Simulation summary

[r2SCAN+rVV10 with HSE06 band edges] SrBiS2F in #129, S vacancy, 2c site (0.25, 0.25, 0.81), most favorable growth conditions for this defect (remark: further charges may be stable; By its imaginary polar vibration the perfect crystal would distort at 0 K, and these numbers are for the undistorted form): E_f(q = +2, EF = E_VBM) = -1.12 eV, E_f(q = +1, EF = E_VBM) = 0.09 eV, E_f(q = 0, EF = E_VBM) = 1.32 eV
[r2SCAN+rVV10 with HSE06 band edges] Ca2AuSb in #225, N dopant on a Sb site, growth conditions giving the lowest defect formation energy: E_f(q = +2, EF = E_VBM) = 2.79 eV, E_f(q = +1, EF = E_VBM) = 2.51 eV, E_f(q = 0, EF = E_VBM) = 2.38 eV, E_f(q = -1, EF = E_VBM) = 2.55 eV, E_f(q = -4, EF = E_VBM) = 3.91 eV
[r2SCAN+rVV10 with HSE06 band edges] Ge8Se7S in P-1, Co on Ge's site, site 2i at 0.33 0.73 0.63, in the growth that favours it most: E_f(q = +1, EF = E_VBM) = 2.16 eV, E_f(q = 0, EF = E_VBM) = 1.51 eV, E_f(q = -1, EF = E_VBM) = 2.18 eV
[r2SCAN with HSE06 band edges] Zn8TeSe7 in #216, Te on the Se site, Wyckoff site 4b, x = 0.5, y = 0.5, z = 0.5, growth conditions minimizing the defect formation energy: E_f(q = 0, EF = E_VBM) = 0.08 eV